1. asymmetric 43.1° grain boundary (3 -15 5)/(13 -9 3) (Σ37) in fcc Cu: r2SCAN meta-GGA (remark: not checked against measurements) grain boundary energy 1.06 J/m²
2. gas-phase reaction AsH2(NEt2) → AsH3 + EtN=CHMe: transition-state theory on PBE0-D3(BJ) (remark: not checked against measurements) log10 of the high-pressure rate constant in s⁻¹ (200 °C) -21.8, log10 of the high-pressure rate constant in s⁻¹ (300 °C) -15.7, log10 of the high-pressure rate constant in s⁻¹ (400 °C) -11.4
3. AlHF<sub>2</sub>(ads) → AlF<sub>2</sub>(ads) + H(ads) on Al-terminated Al<sub>3</sub>Ti(110): optB88-vdW//rev-vdW-DF2 (remark: the same calculation in rev-vdW-DF2 missed its lab check) activation barrier from the adsorbed reactant 0.44 eV, energy of the transition state relative to the gas-phase reactant -1.43 eV
4. decomposition of surface-bound Mo(CO)5 to surface-bound Mo(CO)4 and CO on silicon-terminated Mo3Si(110): RPBE//rev-vdW-DF2 (remark: a bond is so stretched that an adsorbate may be little more than its pieces; the saddle is mainly another motion than the bond's breaking) activation barrier from the adsorbed reactant 0.05 eV
5. α-quartz silicon(IV) oxide, complex of Al substituting for Si and C substituting for Si, charge +1, spin 1, about C1 symmetry, nucleus: O with 1 Si at 1.61 Å and 1 Al at 1.69 Å, 3.37 Å from the atom with the most spin: r²SCAN on HSE06 geometries quadrupole coupling eQVzz/h of ¹⁷O -2.94 MHz, net spin on the atom (in its Voronoi cell) 0.130 electrons
6. B-doped layered hexagonal AlN (8.33% of cation sites, layers held flat), lattice-matched in plane to wurtzite (0001), biaxially strained by +3%, one SQS supercell (Al<sub>44</sub>B<sub>4</sub>N<sub>48</sub>): r²SCAN+rVV10 volume per cation site 18.82 Å³, c/a ratio 1.387, mean in-plane stress (positive if tensile) -7.9 GPa
7. 4H-carborundum, Er substituting for Si, 4H polytype, quasicubic silicon site, -1 charge state, without phonon-electron scattering, orientational average: PBEsol (partly with r²SCAN force constants) + T-matrix and Boltzmann transport (remark: the same calculation in r2SCAN missed its lab check on dopants that give free carriers; the defect's scattering is probably a little low; from a small supercell, whose images affect the defect strongly) threshold defect concentration (lowering the lattice thermal conductivity at 300 K by 10%) 1.5e+18 cm⁻³, threshold defect concentration (lowering the lattice thermal conductivity at 300 K by 50%) 2.9e+19 cm⁻³
8. AlH(acac)(a) → AlH(a) + acac(a) on rhodium(111), acac: acetylacetonate: rev-vdW-DF2 Al-O distance in the transition state (breaking bond) 2.82 Å, magnitude of the transition state's imaginary frequency (rigid slab) 95 cm-1, net Bader charge on the adsorbate in the transition state 0.42 e, zero-point correction to the forward barrier -0.09 eV
9. cubic boron monophosphide, W interstitial defect: DD-RSH-CAM (remark: a lower state may be missing; a charge may not be stable; this method missed its lab check) highest stable charge 2 e
10. a-In–Ga–Zn–O with cation ratio In:Ga:Zn = 3:2:1, In atom (bonded to 6 O at 2.11 to 2.39 Å), defect-free, melt-quenched sample 1: LAK on r²SCAN geometries (remark: such values missed their lab check, which had only other elements; a learned potential made the glass) quadrupole coupling C_Q of ¹¹⁵In 165 MHz
11. the gas-phase reaction MoBr4 → MoBr3 + Br: a collision-limit estimate on r²SCAN-D4//PBE0-D3(BJ) (remark: not checked against measurements) log10 of an upper bound on the high-pressure rate constant in s⁻¹ (200 °C) -16.0, log10 of an upper bound on the high-pressure rate constant in s⁻¹ (300 °C) -10.2, log10 of an upper bound on the high-pressure rate constant in s⁻¹ (400 °C) -6.1
12. aqueous cleavage of the Ge-Ge bond of GeH3-GeH3 (a cluster model of germanium) by F⁻, extra explicit H2O: 3, etchant: 1 mol/L, pathway: direct, no adduct: DLPNO-CCSD(T)/CBS//B3LYP-D4 plus ωB97M-V/SMD solvation (remark: this method missed its lab check; ωB97M-V's barriers for Ge and SiGe are far above those from measured etch rates) Gibbs energy barrier at 25 °C (largest rise from the reactants or any minimum reached first) 167.1 kJ/mol, log10 of the Eyring rate per bond in s⁻¹ (25 °C, 1 mol/L of etchant) -16.5
13. an isolated pair of neutral Mn and Pb atoms, lowest electronic state found: scalar-relativistic r²SCAN energy of the next electron configuration found above the lowest (1.2 Å apart) 0.28 eV, energy of the next electron configuration found above the lowest (1.3 Å apart) 0.02 eV, energy of the next electron configuration found above the lowest (1.4 Å apart) 0.26 eV, energy of the next electron configuration found above the lowest (1.5 Å apart) 0.01 eV, energy of the next electron configuration found above the lowest (1.6 Å apart) 0.06 eV, energy of the next electron configuration found above the lowest (1.8 Å apart) 0.36 eV
14. a-In–Ga–Zn–O with cation ratio In:Ga:Zn = 1:3:2, O atom (bonded to 1 In, 2 Ga and 1 Zn; 2.45 Å from the defect) at an O vacancy holding one H (charge +1; as H on metal; the missing O was bonded to 3 Ga and 1 Zn; nearest metals Ga at 1.8 Å, Ga at 2.2 Å, Ga at 2.3 Å, Zn at 2.3 Å and Ga at 2.9 Å): r2SCAN meta-GGA (remark: such values missed their lab check; a learned potential made the glass) quadrupole coupling C_Q of ¹⁷O 2.03 MHz, field-gradient asymmetry η 0.81
15. zirconium disilicide (space group Cmcm), C interstitial defect: r²SCAN + defect scattering theory (remark: not checked against measurements) residual resistivity in the dilute limit (averaged over directions) 42.1 μΩ cm per at.%, residual resistivity in the dilute limit (along a) 22.6 μΩ cm per at.%, residual resistivity in the dilute limit (along b) 67.3 μΩ cm per at.%, residual resistivity in the dilute limit (along c) 36.5 μΩ cm per at.%
16. gas-phase reaction GeH3Me → GeH3 + Me: ωB97M(2)//PBE0-D3(BJ) bond dissociation enthalpy at 298 K 333.0 kJ/mol